According to r2SCAN+rVV10, methylsilane adsorbed on methylated amorphous SiO2 with 2.8 × 10¹⁴ Si-CH3/cm² and 1.4 × 10¹⁴ OH/cm² (SiOCH model) (lateral cell area: 1.45 nm²) (remark: one patch of a glass that a learned potential made; the slab may have a lower form) has a closest-contact distance r_min from adsorbate H to surface H of 1.93 Å and an adsorbate net charge from Bader analysis of 0.02 e.
According to r2SCAN+rVV10, H2 adsorbed on β-Si3N4(0001) with 6.0 OH and 6.0 NH per nm², carrying the product of O-H* + MoO2Br2 → O-MoO2Br* + HBr (1.50 nm² cell) (remark: the reference surface relaxed to a lower form; the slab has a lower form) has a closest-contact distance r_min from adsorbate H to surface H of 2.29 Å and an adsorbate net charge from Bader analysis of 0.00 e.
At the r2SCAN+rVV10 level, H2 adsorbed on TiN(111), with a full layer of NH in the places of the next N (0.93 nm² cell) shows a closest-contact distance r_min from adsorbate H to surface H of 2.31 Å and an adsorbate net charge from Bader analysis of 0.00 e.